{"formula": "aluminum nitride", "sg": "Fm-3m", "xc": "r²SCAN", "hole mass (harmonic mean over directions) [m_e]": 0.583}
{"formula": "scandium(III) telluride", "sg": "R-3c", "xc": "r²SCAN", "hole mass (harmonic mean over directions) [m_e]": 0.188, "shear modulus (Hill average) [GPa]": 26.31, "Young's modulus (Hill average) [GPa]": 67.53, "elastic constant C11 [GPa]": 80.19, "elastic constant C12 [GPa]": 32.50, "elastic constant C13 [GPa]": 39.06}
{"formula": "Cs2TeI4", "sg": "I4/mmm", "xc": "r2SCAN+D3(BJ)-ATM", "hole mass (harmonic mean over directions) [m_e]": 3.971}
{"formula": "SrCa2In4O9", "sg": "R32", "xc": "GGA-PBEsol", "remark": "doubtful", "hole mass (harmonic mean over directions) [m_e]": 1.937}